Computed values

| Compound | Space group | System | Method | Remark | Result |
|---|---|---|---|---|---|
| gas-phase ligand-exchange reaction In(C2H5)2F + Zn(C2H5)2 → In(C2H5)3 + Zn(C2H5)F | - | - | transition-state theory with Eckart tunneling on r2SCAN-D4//ωB97X-D3(BJ) | not checked against measurements; part of the path wasn't followed, so the barrier may be higher; overstated, as the saddle lies below the reactants | base-10 logarithm of the limiting high-pressure rate constant k∞ in cm³ molecule⁻¹ s⁻¹ at 100 °C -12.1; base-10 logarithm of the limiting high-pressure rate constant k∞ in cm³ molecule⁻¹ s⁻¹ at 200 °C -11.7; base-10 logarithm of the limiting high-pressure rate constant k∞ in cm³ molecule⁻¹ s⁻¹ at 300 °C -11.8; base-10 logarithm of the limiting high-pressure rate constant k∞ in cm³ molecule⁻¹ s⁻¹ at 400 °C -12.3 |
| amorphous indium gallium zinc oxide with an atomic ratio of In:Ga:Zn = 1:4:1 | - | Ga atom (bonded to 5 O at 1.86 to 2.09 Å), defect-free, melt-quenched sample 6 | r2SCAN with semicore states | such values missed their lab check; a learned potential made the glass | ⁷¹Ga C_Q 21.2 MHz |
| H at an interstitial site near the interface between the WS2 monolayer and its amorphous HfO2 overlayer | - | interface 2, 0.4 Å deep in monolayer WS2, binds 1 O when in charge state +1 and 1 Hf when in charge state -1 | TASK | one site in one model; the same calculation in HSE06 missed its lab check | U_eff (q = 0) -3.21 eV |
| O vacancy with added S near the Si4O5N2/Si(001) interface | - | in the amorphous Si4O5N2, 0.3 Å away from interface 1 | HSE | one site in one model; not checked against measurements | passivation reaction energy (negative if exothermic) exchanging atoms with orthorhombic S8 (Fermi level at mid-gap of Si) -0.99 eV; defect passivation reaction energy from H2S evolving H2, exothermic negative, EF at midgap of Si -0.56 eV |
| FeSi-type RuSi | P213 | interstitial Ag | HSE | an unsure finite-size correction; a lower state may be missing; the guest may have taken a host atom's site; a charge may not be stable; this method missed its lab check on levels | ZPL (e⁻ capture at q = +1) 0.41 eV; reorganisation energy λ for electron capture by a centre of charge +1 0.05 eV; luminescence band maximum for radiative capture of an electron by the defect with charge +1 0.36 eV; photoluminescence linewidth at 300 K for recombination of a conduction-band electron with the defect in charge state +1 0.12 eV |
| Se-site As in free-standing 1T-SnSe2 single layer | - | - | HSE | one charge is never the lowest in HSE06 (negative U); such values missed their lab check | (-/0) acceptor level above the valence band 0.80 eV; (-/0) acceptor level below the conduction band 0.72 eV; (0/-1) charge transition level relative to the vacuum level -5.78 eV |
| hydroxylated α-cristobalite SiO2(101) (single silanols, 4.9 OH/nm²) | - | band of the bend of OH bonded to Si (mixed with the Si-O stretch of O bonded to Hf and Si; one mode per cell) at the reacting site after the step O-Hf(OMe)3* → O-HfH(OMe)2* + H2C=O (earlier: Hf(OMe)4 monomer binds at O-H and loses OMe as MeOH), cell covering 1.6 square nanometres | rev-vdW-DF2 | not checked against measurements; the product may have lower forms | infrared intensity per cell for polarization perpendicular to the surface 140 km/mol |
| amorphous indium gallium zinc oxide with an atomic ratio of In:Ga:Zn = 3:2:1 | - | Ga atom (bonded to 4 O at 1.81 to 1.91 Å), defect-free, melt-quenched sample 3 | LAK on r2SCAN geometries | such values missed their lab check; a learned potential made the glass | ⁷¹Ga C_Q 21.8 MHz |
| the reaction HCOOH* → HCO* + OH* on Ru(0001) precovered with 0.6 cymene per nm² | - | 1.59 nm² cell, cymene: p-cymene | optB88-vdW//rev-vdW-DF2 | the same calculation in rev-vdW-DF2 missed its lab check on clean surfaces' barriers; an adsorbed state may be short-lived | activation energy of the reverse reaction from the separately adsorbed products 0.71 eV |
| gas-phase ligand-exchange reaction Si(CH2CH3)(CH3)3 + Zn(C2H5)2 → Si(CH2CH3)2(CH3)2 + Zn(C2H5)(CH3) | - | - | transition-state theory with Eckart tunneling on r2SCAN-D4//ωB97X-D3(BJ) | not checked against measurements | base-10 logarithm of the limiting high-pressure rate constant k∞ in cm³ molecule⁻¹ s⁻¹ at 100 °C -44.4; base-10 logarithm of the limiting high-pressure rate constant k∞ in cm³ molecule⁻¹ s⁻¹ at 200 °C -38.6; base-10 logarithm of the limiting high-pressure rate constant k∞ in cm³ molecule⁻¹ s⁻¹ at 300 °C -34.7; base-10 logarithm of the limiting high-pressure rate constant k∞ in cm³ molecule⁻¹ s⁻¹ at 400 °C -32.0 |
| a 2-atom Pt cluster on hydroxylated monoclinic HfO2(-111), with 2.3 terminal OH and 2.3 bridging OH per nm² | - | - | r2SCAN+rVV10 | this method missed its lab check; reactions weren't searched for, so a lower one may exist | ΔE (surface-bond-breaking vs lowest-energy intact configuration) -0.09 eV |
| otherwise H-terminated Si(001)-2×1 | - | band of the antisymmetric C-H stretch of CH3 bonded to Si (2 modes per cell) at the reacting site after the step SiH3CH3(g) → SiH2CH3* + H* (at the two atoms of one dimer (bare Ge and bare Ge)), cell covering 2.4 square nanometres | GGA-PBEsol | not checked against measurements; the product may have lower forms | infrared intensity per cell for polarization perpendicular to the surface 1.0 km/mol |
| reaction Al(CH3)3* → Al(CH3)2* + CH3* on Rh(211) precovered with 1.7 hfac per nm² | - | 1.78 nm² cell, hfac: hexafluoroacetylacetonate | harmonic transition-state theory on optB88-vdW//rev-vdW-DF2 | the same calculation in rev-vdW-DF2 missed its lab check on clean surfaces' barriers; the layer has a lower arrangement that the search missed; the layer rearranges into a higher form than its reference, and a lower one may exist; the search may have missed a lower arrangement of the layer; may be too fast, as any rise to the separated fragments isn't counted | common logarithm of the reaction probability per surface collision from the gas phase at 300 °C, layer blocking not included 0.0 |
| Rh_Si in TaSi2(10-12) (Si termination, depth 4.2 Å) | - | - | r2SCAN+rVV10 on rescaled rev-vdW-DF2 geometries | the same calculation in rev-vdW-DF2 missed its lab check on pure metals | substitution energy of Rh for Si relative to bulk Rh and bulk Si 1.26 eV |
| Hf0.5Zr0.5O2 (tetragonal, P42/nmc) with 1.56% of the anions replaced by Se | - | relaxed lattice parameters and positions (zero stress), one Hf16Zr16O63Se SQS, no configurational averaging | LDA | not checked against measurements; the tetragonal cell is distorted, and is tetragonal only on average | pseudocubic lattice parameter, shortest axis 5.053 angstrom; median of the three pseudocubic lattice parameters 5.069 angstrom; longest pseudocubic lattice parameter 5.159 angstrom |
| surface dissociation step SiH2F2* + * → SiHF2* + H* on Si/Ti-terminated Ti5Si3(0001) | - | - | harmonic transition-state theory on RPBE//rev-vdW-DF2 | the program warned about an electronic state | log10 of the forward rate constant in s⁻¹ at 200 °C 4.6; log10 of the forward rate constant in s⁻¹ at 300 °C 6.2; log10 of the forward rate constant in s⁻¹ at 400 °C 7.3; base-10 logarithm of the per-site reverse rate constant in s⁻¹ at 300 °C and unit coverages -1.5; log10 of the reaction probability per gas-surface collision at 300 °C 0.0 |
| gaseous Cr(CO)4(N2)⁻ | - | doublet, anion of: tetracarbonyl(dinitrogen)chromium | ωB97X-D3(BJ) | - | Cr Hirshfeld charge 0.13 e; algebraically smallest Hirshfeld charge of an individual carbon monoxide ligand -0.28 e; maximum Hirshfeld ligand charge q_max(CO) -0.23 e; total Hirshfeld charge on the dinitrogen ligand -0.13 e; Hirshfeld atomic spin population of chromium 0.39; lowest spin population on any one carbonyl ligand from Hirshfeld analysis -0.01 |
| the reaction WH2Cp2(g) + 4 CH3OH(g) → W(s) + 5 C2H4(g) + 4 HCHO(g) | - | - | rev-vdW-DF2 | this method missed its lab check, putting depositions too far uphill | reaction energy without zero-point or thermal corrections 4.25 eV; Gibbs free energy of reaction at 200 °C and 1 bar partial pressure of each gas 0.61 eV; Gibbs free energy of reaction at 300 °C and 1 bar partial pressure of each gas -0.06 eV; Gibbs free energy of reaction at 400 °C and 1 bar partial pressure of each gas -0.71 eV |
| InP | F-43m | Mn on In's site at the P core of the perfect 60° dislocation, Burgers vector 1/2⟨110⟩, line along ⟨110⟩, glide plane (111), core structure: glide set, with a 5/7 ring and a single period, one defect per 16.7 Å of line | r²SCAN | this method missed its lab check in Si; the core shifts or is rebuilt, so it depends on the defects' spacing | dislocation binding energy of the defect with charge 0, positive if attractive 0.91 eV |
| a single Co adatom on Al(111) with Zr in a quarter of its top layer | - | - | r2SCAN+rVV10 | this method missed its lab check on metal adatoms; functionals disagree on its spin; the added element's arrangement is assumed; one such structure, met by chance | adsorption energy relative to the gas-phase atom after incorporation into or restructuring of the surface -4.959 eV |
| SiO2/strained-Si0.75Ge0.25(001) (in-plane lattice constant of Si) | - | Si atom (bonded to 3 Si at 2.37 to 2.38 Å; 3.8 Å from the defect's centre; 1.7 Å into the Si0.75Ge0.25 from the interface) at a Si vacancy (charge 0; 2.0 Å into the Si0.75Ge0.25 from the interface) in a stack | HSE | one small model of the interface; the alloy is an ordered stand-in; atoms move off their sites | net charge on Si from ground-state IAO population analysis -0.32 e |
| Zr at the coincidence interface of Cu(111) with Ta-terminated rock-salt TaN(111) | - | substituting on the most open Cu site, one solute atom per 0.72 nm², matched at 13:9 surface cells, rotated by 13.9°, TaN strained by -2.3% and -2.3% | r²SCAN | not checked against measurements; an idealized interface, with no sites tried inside the TaN; the partner has distorted | E_seg relative to a substitutional site in bulk Cu (negative if bound) -0.29 eV |
| an N vacancy near the interface of HfO2 on GaN(0001) | - | 1.5 Å into the GaN from interface 1, the Ga face, (0001), of GaN against HfO2, at a site bonded to 4 Ga | r²SCAN | one site in one model; the defect moves or rebonds away from this site; includes a wider rearrangement of the stack; the same calculation in HSE06 missed its lab check | U_eff (q = +1) 3.13 eV; U_eff (q = 0) -2.01 eV |
| Ta replacing Si at the coincidence-lattice interface between Si-terminated CoSi2(111) and β-Si3N4(0001) | - | interfacial solute density of one atom per 0.49 nm², 4:1 surface cells in coincidence at 0°, Si3N4 side strained by -1.2% and -1.2% | r²SCAN | this method missed its lab check; an idealized interface, with no sites tried inside the Si3N4; depends on the coverage, as the cell is narrow; the fracture surfaces are metastable; holds only for this coverage, as the guest rebuilds the face; includes a transfer of charge that parted faces wouldn't have | Rice-Wang change in cleavage work per impurity atom (negative when embrittling), impurity left on the Si3N4 side of the cleaved interface 0.54 eV; change in interfacial work of separation ΔW_sep per area, solute on the Si3N4 side after fracture 0.18 J/m² |